Computed values

HSE06+SOC run on CaSn4Te5 (space group Immm), electrons finished: thermopower S with 1e+18 carriers/cm³ at room temperature = -328 μV/K, thermopower S with 1e+19 carriers/cm³ at room temperature = -181 μV/K, thermopower S with 1e+20 carriers/cm³ at room temperature = -82 μV/K, thermopower S with 1e+21 carriers/cm³ at room temperature = -43 μV/K